DFT results

PET-OMAD-S (machine-learned potential) predicts that In4Ga2PSb5 (P3m1) has an elastic constant C44 of 18.64 GPa.
DFT (r2SCAN) gives B2 HfRu (Pm-3m) an elastic constant C44 of 87.74 GPa, a Poisson's ratio (Hill average) of 0.279, a longitudinal speed of sound in a polycrystal of 5.092 km/s, a transverse speed of sound in a polycrystal of 2.818 km/s and an elastic Debye temperature of 365.2 K.
MACE-MPA-0 (machine-learned potential) gives γ′-Ni2Fe2N an elastic constant C44 of 80.07 GPa, a Poisson's ratio (Hill average) of 0.290, a longitudinal speed of sound in a polycrystal of 6.181 km/s, a transverse speed of sound in a polycrystal of 3.361 km/s and an elastic Debye temperature of 511.2 K.
DFT-PBEsol gives Rb2MoO4 (Fd-3m) an elastic constant C44 of 14.18 GPa, a Poisson's ratio (Hill average) of 0.292, a longitudinal speed of sound in a polycrystal of 3.960 km/s, a transverse speed of sound in a polycrystal of 2.145 km/s and an elastic Debye temperature of 265.7 K.